formula & system & theory & remark & initial-state In 1s binding energy relative to the average for indium in the defect-free film [eV] & initial-state ΔBE(In 1s) vs. the same atom without the defect [eV] \\
\hline
amorphous-phase InGaZnO4 & In atom (bonded to 6 O; 2.91 Å from the defect) at interstitial H (charge -1; as a hydroxyl; nearest metals Ga at 2.5 Å, In at 2.7 Å, In at 2.9 Å, In at 2.9 Å and Zn at 3.0 Å) & DFT-r2SCAN & not checked against measurements; a learned potential made the glass; it may ionize in a larger cell; metals trap two of the electrons, and in HSE06 such forms are almost never as stable as charge +1; includes a lasting rearrangement of the glass; without the cell's charged background, about 0.2 eV higher per unit of positive charge; with the core hole its sign may differ & 0.03 & 0.06 \\
a-InGaZnO (In:Ga:Zn = 4:1:1) & In atom (bonded to 6 O; 3.34 Å from the defect) at interstitial H (charge -1; as H on metal; nearest metals In at 1.8 Å, In at 1.9 Å, Zn at 3.1 Å, In at 3.3 Å and Ga at 3.3 Å) & DFT-r2SCAN & not checked against measurements; a learned potential made the glass; usually not the lowest form at this charge; without the cell's charged background, about 0.2 eV higher per unit of positive charge; with the core hole its sign may differ & -0.13 & 0.01 \\
a-InGaZnO (In:Ga:Zn = 10:1:1) & In atom (with a share of the trapped electrons; neighbours O at 2.11, 2.14, 2.24, 2.29 and 2.31 Å; nearest metal In at 2.88 Å; 1.91 Å from the defect) at an O vacancy (charge 0; the missing O was bonded to 3 In; nearest metals In at 1.3 Å, In at 1.9 Å, In at 2.5 Å, In at 3.6 Å and In at 3.6 Å) & DFT-r2SCAN & not checked against measurements; a learned potential made the glass; includes a lasting rearrangement of the glass; with the core hole its sign may differ & 0.12 & 0.74 \\